* hexagonal Hf in No. 194, vacancy-trapped oxygen: r²SCAN (remark: not checked against measurements; a site further from the vacancy may bind it more) common logarithm of the vacancy content per matrix atom that puts half of the O in O–vacancy complexes at 100 °C -1.9, common logarithm of the vacancy content per matrix atom that puts half of the O in O–vacancy complexes at 400 °C -1.4, common logarithm of the vacancy content per matrix atom that puts half of the O in O–vacancy complexes at 800 °C -1.2